Computed values

Compound & Symmetry & System & observed & Theory & Remark & Result \\
\hline
BaB$_2$PbO$_6$ & No. 148 & - & - & SevenNet-0 (machine-learned potential) & - & lowest zone-centre optic mode frequency (negative when imaginary) 77.96 1/cm \\
Ba$_2$BiCl & No. 166 & - & - & DFT (r2SCAN) & - & θ$_D$ from elastic constants 147.5 K \\
MoCo$_2$Ti & No. 123 & at a pressure of 10 GPa & - & r2SCAN-L & doubtful: it includes the strain energy of another functional's geometry & ΔH relative to I4/mmm 8.08 meV atom⁻¹ \\
TiNi$_2$Si$_6$ & No. 164 & under biaxial strain of -3% in the (0001) plane & - & DFT (LDA) & - & density of states within about 0.2 eV of the Fermi energy 0.390 states/eV per atom \\
Ba$_2$PbS$_3$ & No. 164 & 33% unlike-species pairs, P3m1 ordering & - & DFT (PBEsol) & - & average volume per atom 30 Å3/atom \\
NbRuCu$_4$ & No. 216 & - & - & DFT (PBEsol) & - & lowest zone-centre optic mode frequency (negative when imaginary) 108.5 1/cm \\
Na$_2$Li$_2$RhO$_4$ & No. 12 & - & - & DFT (r2SCAN) & - & density of states within about 0.2 eV of the Fermi energy 0.371 states/eV per atom; electron spin polarization in an energy window around E$_F$ -99.98 %; largest single-site spin moment (m$_{max}$) 0.562 μ_B \\
Kr & Fm-3m & at 4 GPa & Kr (solid, Fm-3m) at ambient pressure: band gap 11.6 eV (single crystal) & HSE06+D3 & - & calculated E$_g$ (direct) 9.012 eV; direction-averaged hole mass m$_h$ (harmonic mean) 1.167 m_e; isotropic shear modulus μ (Hill approximation) 7.40 GPa; Hill-averaged Young's modulus 19.79 GPa; c$_{11}$ 25.13 GPa; c$_{12}$ 17.79 GPa \\